Compound; Space group; Case; Method; Remark; Result
Se_S in free-standing monolayer Janus 2H-MoSSe; -; -; dielectric-dependent range-separated hybrid r2SCAN; -; "lowest-energy charge state for a mid-gap Fermi level 0.00 e; unique stable charge state 0.00 e"
AlN(0001) with every outermost Al atom capped, 75% by NH₂ and 25% by NH₃; -; reaction N-H* + MoO2Cl2 → N-MoOCl2(OH)*, 1.00 nm² cell; r2SCAN+rVV10; "this method missed its lab check on barriers; a higher saddle may lie on the way; includes a surface proton's move; other bonds change too; the polar slab has an unscreened field"; barrier height measured from the adsorbed state 0.42 eV
the gas-phase dissociative electron attachment e⁻ + InMe(SiMe3) → In(SiMe3)⁻ + CH3; -; -; ωB97M-V//ωB97X-D3(BJ); not checked against measurements; thermochemical onset at 0 K 0.87 eV
one aluminum atom replacing silicon 2.1 Å into CsCl-type RuSi from the (110) facet terminated by ruthenium and silicon; -; -; rev-vdW-DF2; this method missed its lab check on pure metals; "substitution energy of Al for Si relative to bulk Al and bulk Si -0.33 eV; segregation energy relative to the equivalent site 4.2 Å below the surface (negative if this site is favored) 0.13 eV"
HfCl4 adsorbed on bare GaAs(110); -; coverage 0.74 per nm², intact; r2SCAN+rVV10; -; "substrate deformation energy E_def,sub 0.36 eV; distortion energy of the adsorbate, E_dist,ads 1.23 eV; interaction term of the adsorption energy, with adsorbate and surface in their deformed geometries -2.77 eV; Ec^nl contribution to E_ads -0.45 eV; ΔZPE_ads 0.01 eV; ω_max of the adsorbate (harmonic) 374 cm-1"
gas-phase dissociation GaMe2(NMe3)⁺ → GaMe2 + NMe3⁺; -; -; ωB97M-V//ωB97X-D3(BJ); not checked against measurements; energy of dissociation at 0 K 3.77 eV
formation of cyclo[C(C)CHCHCHCH]* and H* from cyclo[C(CH)CHCHCHCH]* on the Rh(111) facet; -; -; rev-vdW-DF2; this method missed its lab check; forward activation barrier from the adsorbed reactant 0.57 eV
gas-phase reaction Ta(OtBu)5 → Ta(OH)(OtBu)4 + Me2C=CH2; -; -; transition-state theory on r2SCAN-D4//ωB97M-V; not checked against measurements; "lg(k∞/s⁻¹) at T = 200 °C -7.1; lg(k∞/s⁻¹) at T = 300 °C -3.5; lg(k∞/s⁻¹) at T = 400 °C -0.9"
Ru interstitial in a-La₂Si₂O₇; -; charge 0, mean over cells; DD-PBE0 on r2SCAN geometries; "not checked against measurements; a learned potential made the glass"; effective migration barrier over 10 Å, measured from the lowest site 2.12 eV
a-SiO₂ (4.1 OH/nm²); -; (diisopropylamino)silane adsorbed, 1.45 nm² cell; r2SCAN+rVV10; "not checked against measurements; one patch of a glass that a learned potential made; the reference surface relaxed to a lower form; the slab has a lower form"; adsorption energy for molecular (undissociated) adsorption, negative if favorable -1.10 eV
gaseous NiCl2(OH2)⁺; -; doublet, cation of: aquadichloronickel; ωB97M-V//ωB97X-D3(BJ); spin-contaminated; electronic energy of the quartet relative to the doublet 0.23 eV
tetragonal HfO₂:Si (P42/nmc, Si at 6.25% of cations); -; clamped to the polar phase's (111) plane at +2% biaxial strain, in its own lowest orientation, one quasi-random Hf30Si2O64 cell; DFT (LDA); "not checked against measurements; the tetragonal cell is distorted, and is tetragonal only on average"; tr(ε∞)/3 5.02
Pca2₁ HfO₂ with 6.25% In on cation sites, compensated by vacancies on 1.56% of O sites; -; (111) film at +2% biaxial strain, one quasi-random Hf30In2O63 cell, single domain, axis 1 the long one and 3 along the polarization as counted from fluorite; DFT (LDA); not checked against measurements; "piezoelectric modulus e33 -1.24 C/m²; piezoelectric modulus e31 -1.71 C/m²; piezoelectric modulus e32 -1.33 C/m²; piezoelectric modulus e15 -0.21 C/m²; piezoelectric modulus e24 0.65 C/m²"
amorphous InGaZnO4 of low density (4.75 g/cm³); -; metal atom (of those within 4 Å) whose 1s level changes most at an O vacancy (charge +2); LAK on r2SCAN geometries; "such values missed their lab check; a learned potential made the glass; some sites include a lasting rearrangement of the glass"; "mean abs(C_Q) of ⁶⁷Zn for 10 sites with Zn as that atom 48.9 MHz; lower end of the range of ⁶⁷Zn C_Q magnitudes across 10 sites occupied by zinc 15.0 MHz; greatest magnitude of C_Q = e²qQ/h for ⁶⁷Zn among 10 sites where the species is Zn 58.1 MHz; ⁶⁷Zn NQCC (C_Q) magnitude scatter (1σ, N = 10 Zn sites) 12.6 MHz; average absolute value of e²qQ/h (C_Q) for ⁷¹Ga at 8 such sites occupied by gallium 33.4 MHz; absolute ⁷¹Ga C_Q (lowest of 8 sites where that metal is Ga) 11.7 MHz"
cyclo[CH₂CH₂CHCHCH]* dissociation to CpH* and H* over Co/Si-terminated CoSi(100); -; -; RPBE//rev-vdW-DF2; not checked against measurements; ΔE of reaction with adsorbates at infinite separation 0.57 eV
gaseous RhMe2; -; name: dimethylrhodium; ωB97X-D3(BJ); -; E_ZPE 1.929 eV
Nb_W defect in a free-standing 2H-WS₂ monolayer; -; -; rev-vdW-DF2; -; lowest-energy charge state for a mid-gap Fermi level -1 e
the aqueous cleavage of the Si-N bond of Si(NH2)3-NH2 (a cluster model of silicon nitride) by water (helped by NH4⁺); -; 3 further explicit waters, etchant at 1 mol/L, associative path; ωB97M-V/SMD//B3LYP-D4; this method missed its lab check; "free energy of the pre-reaction complex with respect to the isolated reactants at 25 °C 7.4 kJ mol⁻¹; free energy of TS1 (Si–O formation with H transfer) relative to the isolated reactants at 25 °C 41.3 kJ mol⁻¹; free energy ΔG of the reaction intermediate referenced to infinitely separated reactants (adduct, 25 °C) -6.3 kJ mol⁻¹; Gibbs energy of the Si–N cleavage transition state (TS2) at 25 °C measured from the reactants at infinite separation -2.0 kJ mol⁻¹; Gibbs free energy of the product complex relative to the separated reactants at 25 °C -91.3 kJ mol⁻¹"
Ti_Zr defect in a free-standing 1T-ZrS₂ monolayer; -; -; dielectric-dependent range-separated hybrid r2SCAN; -; "lowest-energy charge state for a mid-gap Fermi level 0.00 e; highest stable charge state 2 e; lowest thermodynamically stable charge state -1 e"
single Cu adatom at an A-type step on Cu(111) with Mg in every other edge site; -; -; r2SCAN+rVV10; "the adatom is metastable, as it's lower once it enters or rearranges the surface; the added element's arrangement is assumed"; E(step foot) − E(terrace) -0.599 eV
Σ21 (541)[-111] symmetric tilt grain boundary in bcc Mo; -; -; DFT-PBEsol; not checked against measurements; work of separation per unit area 4.72 J/m²
amorphous Al2O3 with 7.2 OH per nm²; -; "surface O atom (bonded to H and 2 Al; donating an H bond to O; 3.4 Å below the adsorbate-free surface's top heavy atom) beside reacted HF (split into F (on Al) and H (on O)), coverage 0.90 per nm²"; r2SCAN on r2SCAN+rVV10 geometries; "one small patch, and a learned potential made the glass; the surface is metastable, as it has a lower form; other products may be lower"; "Bader effective charge of oxygen in the ground state -1.54 e; Bader charge on core-ionised O, counting the hole's positive charge -0.91 e"
first transition state in the aqueous cleavage of the Si-H bond of Si(GeH3)3-H (a cluster model of SiGe) by HF; -; "3 further explicit waters, etchant at 1 mol/L, associative path; at this point: Si-F forms and 2 H transfers"; B3LYP-D4/C-PCM; -; "internuclear distance of the scissile Si–H bond to the leaving group 1.488 Å; modulus of the imaginary frequency ωi 386 cm-1; r(Si–F, forming) 1.929 Å; entering group–reaction centre–leaving group angle 86 °"
Mg-doped wurtzite ZnO with Mg on 16.7% of cation sites; -; (0001) film at +1% biaxial strain, one quasi-random Zn40Mg8O48 cell; DFT-PBEsol; not checked against measurements; √(C33^D/ρ) 6.31 km s⁻¹
reaction 3 Ir(C2H4)2Cp(g) + 5/3 Si3H8(g) → Ir3Si5(s) + 3 CpH(g) + 6 C2H4(g) + 31/6 H2(g); -; -; rev-vdW-DF2; this method missed its lab check, putting depositions too far uphill; "electronic reaction energy ΔEr -6.32 eV; thermodynamic driving force as ΔG of reaction at 200 °C, each gas at 1 bar -12.42 eV; thermodynamic driving force as ΔG of reaction at 300 °C, each gas at 1 bar -13.61 eV; thermodynamic driving force as ΔG of reaction at 400 °C, each gas at 1 bar -14.78 eV"
aqueous cleavage of the Si-O bond of Si(OH)-O at a corner of the prism Si6O9, on the edge between its two triangles, whose other corners bear H (a cluster model of SiO2) by water; -; 3 further explicit waters, in pure water, associative path; ωB97M-V/C-PCM//B3LYP-D4; "this method missed its lab check; in ωB97M-V/SMD it lies below a neighboring minimum, so is no barrier from that side"; ΔG‡ of TS2 (2 H transfers) measured from the separated reactants at 25 °C 87.5 kJ mol⁻¹
gaseous Rh(acac)3; -; acac: acetylacetonato; PBE0-D3(BJ); -; "central-atom-to-ligand Rh-O distance 1.991 Å; q_IAO of the central Rh 1.23 e; Bader partial charge on the Rh centre 1.53 e"
an isolated pair of neutral P and Cs atoms; -; lowest electronic state found, head-on collision, by centre-of-mass energy; scalar-relativistic CCSD(T); not checked against measurements; classical turning point at 1000 eV 0.578 Å
reactant complex of the gas-phase ligand exchange Ir(C2H4)2Cp + AlH3 → IrH(C2H4)2 + AlH2Cp; -; singlet; ωB97X-D3(BJ); -; "S_rel (298 K, 1 bar, separated reactants as zero) -167.6 J/(mol K); internuclear distance R(Ir–Al) of the additional bond between the two reactant fragments 2.71 Å; Ir-Al MBO (additional reactant–reactant bond) 0.39; internuclear distance R(C–Al) of the additional bond between the two reactant fragments 2.76 Å; C-Al MBO (additional reactant–reactant bond) 0.13; sum of Hirshfeld atomic charges Σq over the fragment from reactant 1 0.41 e"
amorphous MoO₃ with an OH density of 4.1 nm⁻², as a model of native Mo oxide; -; 3-hexyne adsorbed, 1.46 nm² cell; r2SCAN+rVV10; one patch of a glass that a learned potential made; "difference in cell dipole moment, after minus before adsorption (positive if its positive end points outward) 0.27 e Å; ZPE correction to E_ads 0.03 eV; harmonic-limit adsorption entropy at 250 °C, 1 bar -165 J/(mol K)"
monoclinic zirconia; P2₁/c; N interstitial (Nᵢ), charge +2, spin 1/2, about C1 symmetry, nucleus: Zr with 7 O at 2.04 to 2.46 Å, 3.3 Å from the atom with the most spin; PBEsol on HSE06 geometries; the isotropic part lacks core polarization; ⁹¹Zr anisotropic hyperfine coupling constant b (A∥ = a + 2b) -1.68 MHz
the reaction CH3CH2CH2CH3* → CH3CH2CH2CH2* + H* on Si-terminated Mo3Si(110); -; -; optB88-vdW//rev-vdW-DF2; "the same calculation in rev-vdW-DF2 missed its lab check; the barrier may be too low, as DFT didn't follow the whole path"; "forward activation barrier from the adsorbed reactant 1.15 eV; apparent activation energy relative to the gas-phase reactant 0.65 eV"